crystal, space group, method, result
BaV4F12, "I4/mmm, no. 139", r²SCAN+U, average Bader charge of Ba 1.71 e; average Bader charge of V 1.92 e; average Bader charge of F -0.78 e
CaPt2Al5, "Immm, no. 71", r2SCAN meta-GGA, average Bader charge of Ca 1.43 e; average Bader charge of Pt -4.27 e; average Bader charge of Al 1.42 e
Ag3PdF7, "Cm, no. 8", r2SCAN meta-GGA, average Bader charge of Ag 0.85 e; average Bader charge of Pd 1.79 e; average Bader charge of F -0.62 e
Sm3Rh, "Pnma, no. 62", r2SCAN meta-GGA, average Bader charge of Sm 0.75 e; average Bader charge of Rh -2.25 e